[harmonic transition-state theory on RPBE//rev-vdW-DF2] reaction Ti(N(CH3)2)2Cp(NH)* → Ti(N(CH3)2)2(Cp)* + NH* on N/Ti-terminated TiN(100) (remark: only an estimate, as no saddle converged): 200 °C forward rate constant, log10(k/s⁻¹) = -6.1, 300 °C forward rate constant, log10(k/s⁻¹) = -2.9, 400 °C forward rate constant, log10(k/s⁻¹) = -0.6, log10 of the backward rate constant in site⁻¹ s⁻¹ at 300 °C and unit coverages = 2.0
[HSE06-D3//r2SCAN+rVV10] Hf(NEt2)4 adsorbed on Si(100)-(2×1), with one OH and one H on each dimer, and every OH on the same side of the row, coverage 0.42 per nm², reacted: HfC16H41N4 (with H from the surface, on O) (remark: not checked against measurements; other products may be lower): adsorption energy of the reacted state relative to the gas-phase molecule (negative if exothermic) = -2.01 eV
[HSE06 on r2SCAN+rVV10 geometries] Al0.75Sc0.25N (wurtzite), Ga content 16.7% of cation sites, zero stress, single Al28Sc12Ga8N48 SQS, lowest-energy unconstrained switching path found, 48 f.u. reversed: computed electronic band gap (at the transition state) = 4.14 eV
[HSE06 on r2SCAN geometries] melt-quenched amorphous InGaZnO4 (quench rate 3 K/ps), O atom (bonded to 1 In and 2 Ga; 1.71 Å from the defect) at interstitial H (charge -1; as a hydroxyl; nearest metals Ga at 2.3 Å, Ga at 2.5 Å, In at 2.7 Å, In at 2.9 Å and Ga at 2.9 Å) (remark: such values missed their lab check; a learned potential made the glass; it may ionize in a larger cell; metals trap two of the electrons, and in HSE06 such forms are almost never as stable as charge +1; includes a lasting rearrangement of the glass): ¹⁷O quadrupole coupling constant (C_Q) = 5.07 MHz